Calculated properties

## CsCl-type RuSi [Pm-3m]
DFT-r2SCAN results
nearest-neighbour Ru–Si distance: 2.52 Å

## GdYCu2O2S2 [No. 99]
DFT-r2SCAN results
nearest-neighbour Y–O distance: 2.22 Å
nearest-neighbour Gd–O distance: 2.26 Å
nearest-neighbour Cu–S distance: 2.39 Å

## KHg2-type SrAl2
DFT-r2SCAN results
nearest-neighbour Al–Al distance: 2.77 Å
nearest-neighbour Sr–Al distance: 3.25 Å

## Sr2HgO2At2 [C2/m]
r2SCAN+rVV10 results
nearest-neighbour Hg–O distance: 2.03 Å
nearest-neighbour Sr–O distance: 2.45 Å
nearest-neighbour Hg–At distance: 3.47 Å

## TiCoIn [No. 63]
DFT-r2SCAN results
nearest-neighbour Ti–Co distance: 2.51 Å
nearest-neighbour Co–In distance: 2.53 Å

## KMgVCl6 [No. 15]
r2SCAN+U+rVV10 results
nearest-neighbour V–Cl distance: 2.38 Å
nearest-neighbour Mg–Cl distance: 2.48 Å
nearest-neighbour K–Cl distance: 3.07 Å

## AlCrGeO6 [No. 102]
r2SCAN+U results
nearest-neighbour Cr–O distance: 1.86 Å
nearest-neighbour Al–O distance: 1.88 Å
nearest-neighbour Ge–O distance: 1.88 Å

## Hf2Co3 [Cmce]
DFT-r2SCAN results
nearest-neighbour Co–Co distance: 2.30 Å
nearest-neighbour Hf–Co distance: 2.60 Å

## Zn2Ti3O8 [No. 12]
DFT-r2SCAN results
nearest-neighbour Ti–O distance: 1.90 Å
nearest-neighbour Zn–O distance: 1.95 Å

## HgVF6 [No. 148]
DFT-r2SCAN results
nearest-neighbour V–F distance: 1.85 Å
nearest-neighbour Hg–F distance: 2.31 Å

## K3RhO4 [P-1]
DFT-r2SCAN results
nearest-neighbour Rh–O distance: 1.83 Å
nearest-neighbour K–O distance: 2.57 Å

## MgTaMn4 [No. 216]
DFT-r2SCAN results
nearest-neighbour Mn–Mn distance: 2.46 Å
nearest-neighbour Mg–Mn distance: 2.89 Å
nearest-neighbour Ta–Mn distance: 2.90 Å